Compound, Space group, Functional, Hole effective mass m_h* harmonically averaged over directions [m_0]
Pb7STe6, C2/m, GGA-PBEsol, 0.106